Computed values

Q: What does PET-OMat-S (machine-learned potential) give for Cd incorporated on the Al sublattice (next to 10 Al and 3 Co) in Co2Al5 [P63/mmc, hexagonal] (1 out of 20)?
A: The substitution energy is 1.06 eV.

Task: estimate the PET-OMAD-S (machine-learned potential) result for Al5AsTe4 [Immm, orthorhombic].
Answer: shear modulus (Hill average) 32.02 GPa, Young's modulus (Hill average) 81.15 GPa, highest zone-centre vibration of the computed cell 251.9 cm⁻¹, Poisson's ratio (Hill average) 0.267, longitudinal speed of sound in a polycrystal 4.381 km/s and transverse speed of sound in a polycrystal 2.470 km/s

Q: What does AM05 give for CoNiCu3 [Cm, monoclinic]?
A: The net moment is 0.33 μB/atom.

Task: estimate the DD-RSH-CAM result for Cd incorporated on the Ag sublattice (3-fold site) in Ag2VAsO6 [P-1, triclinic] (1 out of 8) (remark: doubtful).
Answer: calculated widest gap near the Fermi level 2.794 eV